First-principles data

Crystal, Space group, Case, Theory, Result
trigonal tungsten sulfide selenide (WSeS), P-3m1, at 600 K, r2SCAN+rVV10, third-order force as a percentage of the second-order force for classical thermal displacements 17; four-phonon share of heat-carrying phonon scattering in per cent 9; percentage contribution of tunneling to thermal conductivity 0.00
ScSnTaO6, P42nm, -, r²SCAN, percent a-axis strain at 1% volumetric strain 0.39; percent change in lattice parameter c per 1% change in volume 0.21